| Formula | Space group | Functional | Result |
|---|---|---|---|
| monoclinic Tl3Ce2PrS6 | C2/m, No. 12 | r2SCAN+rVV10 | valence-band separation Ev1 − Ev2 within the VBM spin channel 0.00 eV; E_VBM − E_VBM(opposite spin) 1.03 eV |
| rhombohedral SrRuF6 | R-3m, No. 166 | r2SCAN | valence-band separation Ev1 − Ev2 within the VBM spin channel 0.72 eV |
| RuSbO4 | P2/c | r2SCAN | valence-band separation Ev1 − Ev2 within the VBM spin channel 0.28 eV |
| triclinic AgCuBrCl2 | P-1, No. 2 | r2SCAN+rVV10 | valence-band separation Ev1 − Ev2 within the VBM spin channel 0.00 eV |
| tetragonal CeMnAsO | P4/nmm, No. 129 | r2SCAN | valence-band separation Ev1 − Ev2 within the VBM spin channel 0.75 eV |
| tetragonal CrHfF6 | I4/mmm, No. 139 | r2SCAN+U | valence-band separation Ev1 − Ev2 within the VBM spin channel 1.14 eV |
| KCuUTe3 | Cmcm | r2SCAN+rVV10 | valence-band separation Ev1 − Ev2 within the VBM spin channel 0.01 eV |
| monoclinic FrCuCl3 | C2/c, No. 15 | r2SCAN+rVV10 | valence-band separation Ev1 − Ev2 within the VBM spin channel 0.03 eV |